DFT results

crystal & space group & theory & result \\
\hline
Ca8SrBa6 & R-3 & r2SCAN meta-GGA & elastic stiffness constant C15 -0.8 GPa \\
HgV2(P2O7)2 & P-1 & r2SCAN+U & elastic stiffness constant C45 -15.8 GPa; elastic stiffness constant C46 -8.4 GPa; elastic stiffness constant C56 16.0 GPa \\
Sc2MgAl5 & Amm2 & r2SCAN meta-GGA & elastic stiffness constant C11 155 GPa; elastic stiffness constant C12 48.1 GPa; elastic stiffness constant C13 44.0 GPa; elastic stiffness constant C22 140 GPa; elastic stiffness constant C23 52.2 GPa; elastic stiffness constant C33 158 GPa \\
Ba2ThMg2Bi4 & C2/m & r2SCAN+rVV10 & elastic stiffness constant C11 73.2 GPa; elastic stiffness constant C12 19.5 GPa; elastic stiffness constant C13 21.7 GPa; elastic stiffness constant C22 79.7 GPa; elastic stiffness constant C23 28.4 GPa; elastic stiffness constant C33 64.7 GPa \\
Zn4PtIrLa2 & Amm2 & r2SCAN meta-GGA & elastic stiffness constant C44 27.1 GPa; elastic stiffness constant C55 30.8 GPa; elastic stiffness constant C66 61.8 GPa \\
LaMgIn4O8 & R3m & r2SCAN meta-GGA & elastic stiffness constant C11 203 GPa; elastic stiffness constant C12 120 GPa; elastic stiffness constant C13 103 GPa; elastic stiffness constant C33 179 GPa; elastic stiffness constant C44 29.0 GPa; elastic stiffness constant C14 10.7 GPa \\
KYHP3O10 & P-1 & r2SCAN meta-GGA & elastic stiffness constant C24 10.7 GPa; elastic stiffness constant C25 3.8 GPa; elastic stiffness constant C26 1.9 GPa; elastic stiffness constant C34 12.7 GPa; elastic stiffness constant C35 3.2 GPa; elastic stiffness constant C36 5.5 GPa \\
NbMnRuSi & F-43m & r2SCAN meta-GGA & elastic stiffness constant C11 451 GPa; elastic stiffness constant C12 168 GPa; elastic stiffness constant C44 114 GPa \\
Fe6OF11 & P1 & r2SCAN+U & elastic stiffness constant C11 134 GPa; elastic stiffness constant C12 99.2 GPa; elastic stiffness constant C13 97.7 GPa; elastic stiffness constant C22 154 GPa; elastic stiffness constant C23 89.8 GPa; elastic stiffness constant C33 171 GPa \\
PaCs3Se8 & I-42m & r2SCAN+rVV10 & elastic stiffness constant C11 35.5 GPa; elastic stiffness constant C12 19.9 GPa; elastic stiffness constant C13 6.2 GPa; elastic stiffness constant C33 35.1 GPa; elastic stiffness constant C44 5.8 GPa; elastic stiffness constant C66 13.0 GPa \\
C10H7BF2N2O2 & P-1 & r2SCAN+rVV10 & elastic stiffness constant C44 9.5 GPa; elastic stiffness constant C55 9.4 GPa; elastic stiffness constant C66 8.0 GPa; elastic stiffness constant C14 0.2 GPa; elastic stiffness constant C15 4.2 GPa; elastic stiffness constant C16 4.6 GPa \\
MoSnO4 & I41md & r2SCAN meta-GGA & elastic stiffness constant C11 451 GPa; elastic stiffness constant C12 33.1 GPa; elastic stiffness constant C13 170 GPa; elastic stiffness constant C33 446 GPa; elastic stiffness constant C44 102 GPa; elastic stiffness constant C66 37.3 GPa \\